Crystal	Symmetry	System	Functional	Remark	Result
CoFe	Imma	(010) surface, 4.0 Å film	PET-OMat-S (machine-learned potential)	-	surface formation energy 2.31 J/m^2
Co₅NiCu₂	P2/m	-	PET-OMat-S (machine-learned potential)	-	V/N 11.1 Å3/atom
Ta4Nb2CN5	Pm	-	GGA-PBE	-	DOS within ~0.4 eV of EF 0.142 states/eV per atom
MoCrC₂(101̄0) surface	P3̄m1	7.3 Å film	GGA-PBE	doubtful: it includes the strain energy of another functional's geometry	surface formation energy 2.11 J/m^2
Al4Ga8C3	C2	-	GGA-PBE	-	DOS within ~0.4 eV of EF 0.256 states/eV per atom
BiSbTe₂Se	-	2D sheet	GGA-PBE	-	average nearest-neighbor distance 2.936 Å; z_max − z_min of the atomic positions 7.650 Å; a 4.290 Å; unit-cell parameter b 7.434 Å; average distance d_avg from Te to the 3 nearest atoms 3.121 Å; average distance d_avg from Se to the 3 nearest atoms 2.864 Å
Ge₃Sb₂Se₃Te₃	Cm	-	GGA-PBEsol	-	E_f -0.12 eV/atom
Mg₃ZnO₄(1 0 0) surface	I4/mmm	10.7 Å film	revPBE	-	valence band maximum below the vacuum level 4.59 eV